{"formula": "SrHfIr2Al", "sg": "I-4m2", "xc": "DFT (LDA)", "volume [Å³/atom]": 20}